Compound; System; Method; Remark; Result
substitutional Co on Si sites at the Σ11 (113)[1-10] symmetric tilt grain boundary of fluorite-type CoSi2; antisite coverage of 1 atom per 0.94 nm²; GGA-PBEsol; not checked against measurements; segregation energy at the most stable site, relative to a substitutional site in bulk CoSi2 (negative = favorable segregation) -1.23 eV
S substituting for Co at the coincidence interface of Si-terminated CoSi2(111) with β-Si3N4(0001); substituting on the most compressed Co site, one solute atom per 0.49 nm², matched at 4:1 surface cells, rotated by 0°, Si3N4 strained by -1.2% and -1.2%; r²SCAN; "not checked against measurements; an idealized interface, with no sites tried inside the Si3N4"; E_seg vs. substitutional solute in bulk CoSi2 (E_seg < 0: segregation favored) 0.01 eV
phosphorus substituted for silicon at the coincidence interface between silicon-terminated CoSi2(111) and nitrogen-terminated WC-structured TaN(0001); 0.86 nm² of interface per solute atom, surface cell ratio 7:12, relative rotation 10.9°, residual TaN strain -2.2% / -2.2%; GGA-PBEsol; "not checked against measurements; an idealized interface, with no sites tried inside the TaN; a lower structure may exist; the clean interface may be only metastable"; segregation energy at the most stable site, relative to a substitutional site in bulk CoSi2 (negative = favorable segregation) -0.19 eV